DFT results

Crystal & Space group & Case & Functional & Result & experiment \\
\hline
sodium niobium sulfide Na3NbS4 & I-43m, no. 217 & - & r²SCAN & E_form -1.29 eV per atom & - \\
Cs2CuScCl6 & Fm-3m & - & HSE06 & E_form -1.94 eV per atom & - \\
Hf6FeSb2 & P-62m & - & r²SCAN & E_form -0.44 eV per atom & - \\
Sr2PbO4 & I4/mmm & - & a calculation of effective masses (r²SCAN on HSE06's structure, without spin-orbit coupling) & mh* along the lightest direction 0.66 m₀; effective hole mass mh* along the direction of largest mass 21.75 m₀; splitting between the top two valence bands at the VBM 0.12 eV; smallest r²SCAN direct gap between the first and second conduction bands near the band edge 2.71 eV; minimum splitting between the top two valence bands near the VBM 0.04 eV & - \\
chalcopyrite InLiTe2 & - & - & HSE06 & calculated VBM–CBM gap 2.26 eV & band gap = 1.5 eV (tetragonal, direct) \\
HIY & R-3m, no. 166 & - & r²SCAN+rVV10 & ρ 5.17 g/cm^3; atomization energy per atom 3.91 eV per atom; DOS at the Fermi level 0.111 per eV per atom & - \\
Y-Mg-Al compound YMgAl & P-62m, no. 189 & - & LDA & ρ 3.46 g/cm^3; DOS at the Fermi level 0.19 per eV per atom & - \\
potassium scandium chloride KScCl3 & P63/mmc, no. 194 & - & r²SCAN+rVV10 & ρ 2.48 g/cm^3; decomposition energy ΔEd (compound minus competing phases) 46 meV per atom; atomization energy per atom 4.08 eV per atom; DOS at the Fermi level 0.35 per eV per atom & - \\
Sc-Pd-Ag compound ScPd3Ag & Cmmm, no. 65 & - & phonons alone in PBEsol, at 300 K & electron MFP at 300 K 26.7 nm & - \\
AsBBa2H4 & R3m, no. 160 & - & r²SCAN+D3 & magnetization M 0.00 μB/atom & - \\
beryllium platinum selenide Be2PtSe3 & P-4m2, no. 115 & temperature: 300 & r²SCAN & τ_4ph⁻¹/τ_tot⁻¹ for heat-carrying modes (r2SCAN-BTE, T = 300 K) 6 %; κ-weighted median phonon MFP (r2SCAN, BTE, 300 K) 114.9 nm & - \\
lithium aluminum carbide LiAlC & F-43m, no. 216 & - & G0W0 from r²SCAN, before the exciton & calculated G0W0 band gap without excitonic effects 1.87 eV & - \\
MoB2C & R-3m & - & r²SCAN & E_form 0.40 eV per atom & - \\
Li-Pt-Ga compound Li2PtGa2 & R-3m, no. 166 & - & r²SCAN & spectral bandwidth of optical hyperbolicity 0.00 eV; metric chroma (C*) 14; color coordinate L* 82; a* -2; CIELAB yellow-blue coordinate b* 14; smallest principal value of ħω_p 5.61 eV & - \\
ε-InSe & P-6m2, no. 187 & - & r²SCAN+rVV10 & atomic volume 29.4 A^3/atom & - \\
NSY2 & R-3m, no. 166 & - & r²SCAN & magnetization M 0.00 μB/atom & - \\
scheelite-type LiO8W2Y & I-4, no. 82 & - & r²SCAN & atomic volume 12.2 A^3/atom & - \\
ClH3Si5 & P3, no. 143 & - & HSE06+D3 & calculated Eg (direct) 2.38 eV; ρ 1.99 g/cm^3 & - \\
B-O5Ta2 & C2/c, no. 15 & temperature: 300 & r²SCAN & max. principal κL (300 K, BTE, r2SCAN) 11.66 W/m·K; isotopically pure average lattice thermal conductivity at 300 K (r2SCAN, BTE) 9.04 W/m·K; τ_4ph⁻¹/τ_tot⁻¹ for heat-carrying modes (r2SCAN-BTE, T = 300 K) 4 %; κ-weighted median phonon MFP (r2SCAN, BTE, 300 K) 39.2 nm & - \\
HKS & R3m, no. 160 & - & time-dependent LDA & energy of the dominant peak in the electron energy-loss spectrum from time-dependent DFT 25.6 eV & - \\
Hf-V-Os compound Hf2V3Os & P63/mmc, no. 194 & temperature: 1600 & PET-MAD & mean linear thermal expansion coefficient from 300 to 1600 K by molecular dynamics with a universal interatomic potential 8.1 ×10⁻⁶ K⁻¹; axial CTE anisotropy α_max − α_min (300–1600 K, universal MLIP MD) 15.5 ×10⁻⁶ K⁻¹ & - \\
Ba-Pt-Cu compound Ba2PtCu & P63/mmc, no. 194 & - & GGA-PBEsol & E_form -0.41 eV per atom & - \\
Rb2Po2O5 & I-4m2 & - & r²SCAN+rVV10 & E_form -1.27 eV per atom & - \\
SeTe2 & C2, no. 5 & - & r²SCAN+rVV10 & E_form -0.02 eV per atom & - \\